First-principles data

ωB97M-V//ωB97X-D3(BJ) gives the electron-induced dipolar dissociation of gaseous SiCl(NCO) into SiCl⁺ and NCO⁻ (remark: not checked against measurements) an Eth (thermochemical, 0 K) of 8.41 eV.
PW6B95-D3(BJ)//ωB97X-D3(BJ) (ωB97X-V for some structures) gives the product complex of the gas-phase ligand exchange MoO2(acac)2 + AlH3 → MoH(O)2(acac) + AlH2(acac) (singlet; acac: acetylacetonate) (remark: not checked against measurements) a relative enthalpy at 298 K (vs. separated reactants) of -220.6 kJ/mol.
ωB97M-V/C-PCM//B3LYP-D4 predicts that the aqueous cleavage of the Si-N bond of Si(OH)3-N(SiH3)2 (a cluster model of silicon nitride) by HF (3 further explicit waters, etchant at 1 mol/L, associative path) (remark: this method missed its lab check) has a ΔG of the product complex vs. separated reactants (25 °C) of -21.8 kJ/mol.
ωB97M-V//ωB97X-D3(BJ) gives the gas-phase dissociation FeCp(SiH3)(CO)2⁺ → FeCp(CO)2 + SiH3⁺ (remark: not checked against measurements; the double hybrid and the other functionals disagree) a dissociation energy D_0 of 3.06 eV.
r2SCAN+rVV10//rev-vdW-DF2 predicts that the dissociation of adsorbed SiH₃Cl into adsorbed SiH₂Cl and H on O-covered, Si-terminated tetragonal MoSi₂(112) (12.1 O nm⁻²) (1.24 nm² surface supercell) (remark: the same calculation in rev-vdW-DF2 missed its lab check on clean surfaces' barriers; the layer has a lower arrangement that the search missed; the surface itself rearranges; may include a further rebuilding of the surface; it binds differently on the clean surface) has a transition-state energy relative to that on the clean surface, both referenced to the gas phase of 0.96 eV.
ωB97M-V//ωB97X-D3(BJ) predicts that gaseous VMe (name: methylvanadium) has a spin multiplicity of the lowest electronic state of 5.
RPBE//rev-vdW-DF2 gives SiH(CH₃)₂(a) → SiHCH₃(a) + CH₃(a) on the ruthenium (0001) surface (remark: not checked against measurements; a bond is so stretched that an adsorbate may be little more than its pieces) an energy change of the surface reaction, each species adsorbed on its own of -0.34 eV.
PBEsol gives polar orthorhombic (Pca21) HfO2 with Si on 6.25% of the cation sites ((111) film at 0% biaxial strain, one quasi-random Hf30Si2O64 cell, uniform polarization reversal with the polar and spacer layers swapping roles) (remark: not checked against measurements) a relative energy of the reversed state (initial state = 0, dopants not redistributed) of 0.0 meV per formula unit and a half of the polarisation reversal 2P_s along the c-axis of 41.8 μC/cm2.
RPBE-D3//r2SCAN+rVV10 gives Ta(NMe2)5 adsorbed on fluorinated monoclinic HfO2(-111), with 18.3 F per nm² (adsorbed as the whole molecule, 0.76 per square nanometre) (remark: not checked against measurements; the surface is metastable, as it has a lower form; a bond of the surface opens) a binding energy to the surface (negative if bound) of -2.23 eV.
r2SCAN-D4//PBE0-D3(BJ) gives the gas-phase reaction Al(OEt)3 → Al(OH)(OEt)2 + C2H4 (remark: not checked against measurements) a molar enthalpy of reaction, Δ_rH_m, at 298 K of 57.3 kJ/mol.
ωB97M-V//ωB97X-D3(BJ) predicts that F atom elimination upon electron attachment to isolated CHF₂CF₂CH₂F yielding CHF₂CFCH₂F⁻ as fragments held weakly together (parent molecule: 1,1,2,2,3-pentafluoropropane) (remark: not checked against measurements) has an Eth (thermochemical, 0 K) of 2.38 eV.
scalar-relativistic ωB97M-V predicts that the B–Te pair (neutral atoms, isolated) (lowest-energy state found, with respect to the isolated atoms) (remark: not checked against measurements) has a pair interaction energy at an interatomic distance of 0.45 Å of 773.9 eV, a pair interaction energy at an interatomic distance of 0.5 Å of 583.0 eV, a pair interaction energy at an interatomic distance of 0.6 Å of 337.3 eV, a pair interaction energy at an interatomic distance of 0.7 Å of 202.0 eV, a pair interaction energy at an interatomic distance of 0.8 Å of 126.0 eV and a pair interaction energy at an interatomic distance of 0.9 Å of 81.24 eV.